Calculated properties

Formula & Case & Method & Remark & Result \\
\hline
β-Si3N4(0001) bearing 6.0 NH2 groups and 6.0 NH groups per nm² & reaction N-H* + N-SiHCl2* → (N)2SiHCl* + HCl (later ligand exchange; following N-H* + SiHCl3 → N-SiHCl2* + HCl; the grafted Si is bonded to one NH of the surface), 1.50 nm² cell & HSE06-D3(BJ)//r2SCAN+rVV10 & r2SCAN+rVV10 missed its lab check on barriers; a higher saddle may lie on the way; the saddle covers only a later part of the step & activation energy barrier (Ea) 1.20 eV; reverse barrier from the adsorbed products 0.35 eV; Ea,overall incl. desorption (largest energy increase from any state to a later one) 1.81 eV \\
amorphous indium-gallium oxide (1:2 In:Ga) & O atom (bonded to 1 In and 3 Ga; to 1 In and 2 Ga without the defect; 2.38 Å from the defect) at an O vacancy holding one H (charge -1; as H on metal; the missing O was bonded to 4 Ga; nearest metals Ga at 1.7 Å, Ga at 2.0 Å, Ga at 2.2 Å, Ga at 2.2 Å and Ga at 3.3 Å) & HSE06 on r2SCAN geometries & such values missed their lab check; a learned potential made the glass; it may ionize in a larger cell; metals trap two of the electrons, and in HSE06 such forms are almost never as stable as charge +1 & NQCC C_Q for ¹⁷O -3.09 MHz \\
the gas-phase reaction MoCl4(thf)2 + SiH4 → MoHCl3(thf)2 + SiH3Cl & thf: tetrahydrofuran & ωB97M(2)//PBE0-D3(BJ) & not checked against measurements & ΔH(298 K) of reaction 45.3 kJ mol⁻¹ \\
rupture of the Si–N bond of Si(NH2)3-NH2 (a molecular model of silicon nitride) by the OH⁻ anion together with the N(CH3)4⁺ cation in water & 3 further explicit waters, etchant at 1 mol/L, its parts already together, associative path & ωB97M-V/SMD//B3LYP-D4 & this method missed its lab check; in ωB97M-V/SMD it lies below a neighboring minimum, so is no barrier from that side & Gibbs energy ΔG of transition state 2 (transfer of hydrogen) relative to the infinitely separated reactants at 25 °C 40.9 kJ mol⁻¹ \\